Si0.75Ge0.25(001) channel strained to Si with HfO2/SiO2 as gate dielectric, Si atom (bonded to 2 Si at 2.35 to 2.37 Å, 1 Ge at 2.39 Å and 1 Sb at 2.56 Å; bonded to the added Sb; 1.8 Å into the Si0.75Ge0.25 from the Si0.75Ge0.25/SiO2 interface at the channel's upper face) at a Si dangling bond (backed by one Ge, one O and one Si) with Sb in place of the Si (charge 0; 0.3 Å into the Si0.75Ge0.25 from the Si0.75Ge0.25/SiO2 interface at the channel's upper face) in a stack
functional: PBEsol ΔSCF on HSE06 geometries
remark: atoms' shifts narrowly missed their lab check; one small model of the interface; the alloy is an ordered stand-in; the frozen core made Si's shifts 12% too large in test molecules
Si 2p core-level shift (CLS) from the mean binding energy inside the Si0.75Ge0.25 in the absence of the defect: -0.09 eV
Si 2p ΔBE (initial-state part, ref. mean BE inside Si0.75Ge0.25 without the defect): -0.12 eV
screening contribution to the Si 2p core-level shift, referenced to the average inside the Si0.75Ge0.25 without the defect: 0.03 eV

La-doped HfO2/SiO2 on Si(001), Si atom (bonded to 1 B at 2.08 Å and 3 Si at 2.38 to 2.46 Å; bonded to the added B; 1.6 Å into the Si from the Si/SiO2 interface at the channel's lower face) at a Si dangling bond (backed by two Si and one O) with B in place of the Si (charge 0; 1.0 Å into the Si from the Si/SiO2 interface at the channel's lower face) in a stack
functional: PBEsol ΔSCF on HSE06 geometries
remark: atoms' shifts narrowly missed their lab check; one small model of the interface; the frozen core made Si's shifts 12% too large in test molecules
Si 2p core-level shift relative to the mean binding energy inside defect-free Si: 0.01 eV
initial-state Si 2p CLS vs. the mean line of the defect-free Si interior: -0.07 eV
final-state shift ΔE_FS(Si 2p) from the mean line inside defect-free Si: 0.08 eV

SiO2 film on the Si(001) substrate, Si atom (bonded to 1 P at 2.29 Å and 3 Si at 2.34 to 2.41 Å; bonded to the added P; 1.9 Å into the Si from the interface) at a Si dangling bond (backed by three Si, a model of the Pb1 centre) with P in place of the Si (charge 0; 0.6 Å into the Si from the interface) in a stack
functional: HSE06 ΔSCF
remark: atoms' shifts narrowly missed their lab check; one small model of the interface; the frozen core made Si's shifts 12% too large in test molecules
Si 2p core-level shift relative to the mean binding energy inside defect-free Si: 0.32 eV

nitrided SiO2 on the polar faces of 4H-SiC, Si atom (bonded to 2 O at 1.57 to 1.60 Å, 1 H at 1.64 Å and 1 N at 1.66 Å; 3.0 Å from the defect's centre; 1.4 Å into the amorphous SiO2 from the interface at the Si face (0001) of 4H-SiC) at an O vacancy (charge +1; spin moment 1 μB; 2.0 Å into the amorphous SiO2 from the interface at the Si face (0001) of 4H-SiC) in a stack
functional: HSE06 ΔSCF
remark: atoms' shifts narrowly missed their lab check; one small model of the interface; the mean of any spin-split line; atoms move off their sites; the carrier is trapped on other atoms nearby; the frozen core made Si's shifts 12% too large in test molecules
Si 2p CLS vs. the same atom with the defect absent: 0.64 eV

layer of (100)-oriented o-Hf0.5Zr0.5O2 with an amorphous SiO2 underlayer, Si atom (bonded to 3 O at 1.61 to 1.65 Å and 1 Si at 2.38 Å; 1.4 Å from the defect's centre; 5.1 Å into the amorphous SiO2 from the interface) at an O vacancy (charge 0; 5.7 Å into the amorphous SiO2 from the interface) in a stack
functional: r²SCAN ΔSCF on HSE06 geometries
remark: atoms' shifts narrowly missed their lab check; one small model of the interface; the alloy is an ordered stand-in; the frozen core made Si's shifts 12% too large in test molecules
Si 2p CLS vs. the same atom with the defect absent: -0.84 eV

baddeleyite-type HfO2, substitutional Si on the Hf site paired with substitutional Si on the Hf site, charge -2, atom: Si with 4 O at 1.66 to 1.72 Å, part of the defect
functional: r²SCAN ΔSCF
remark: such values missed their lab check; the frozen core may make Si's shifts 10 to 20% too large
Si 2p XPS chemical shift vs. Si on the Hf site (q = 0): -0.68 eV
initial-state contribution to the Si 2p core-level shift relative to substitutional Si on the Hf site in charge state 0: -0.59 eV
Si 2p XPS shift due to final-state effects (referenced to silicon substituting for hafnium in the 0 charge state): -0.09 eV

fully strained Si0.5Ge0.5 on Si(001), Si atom (bonded to 1 H at 1.65 Å, 3 Si at 2.32 to 2.34 Å and 1 Ge at 2.58 Å; bonded to the added H; 6.6 Å into the Si0.5Ge0.5 from the interface) at interstitial H (charge -1; 7.5 Å into the Si0.5Ge0.5 from the interface) in a stack
functional: r²SCAN ΔSCF on HSE06 geometries
remark: atoms' shifts narrowly missed their lab check; one small model of the interface; the frozen core made Si's shifts 12% too large in test molecules
Si 2p CLS vs. the same atom with the defect absent: -0.43 eV

SiO2 on Si0.75Ge0.25(001) pseudomorphic to Si, Si atom (bonded to 4 O at 1.60 to 1.65 Å; 4.8 Å from the defect's centre; 3.0 Å into the amorphous SiO2 from the interface) at interstitial H (charge +1; 4.8 Å into the amorphous SiO2 from the interface) in a stack
functional: HSE06 ΔSCF
remark: atoms' shifts narrowly missed their lab check; one small model of the interface; the alloy is an ordered stand-in; the frozen core made Si's shifts 12% too large in test molecules
Si 2p CLS vs. the same atom with the defect absent: 0.70 eV